We ran LDA on perovskite SrTiO3 with 7 Ba for Sr in 8 formula units (one quasi-random cell, stress-free, space group R3m, pseudocubic axes a ≤ b ≤ c) (remark: not checked against measurements; omits the quantum motion that keeps real SrTiO3 non-polar; includes local shifts around the defects) and found that its mean polar displacement of Ti along a is 0.070 Å, its mean polar displacement of Ti along b is 0.070 Å and its mean polar displacement of Ti along c is 0.070 Å.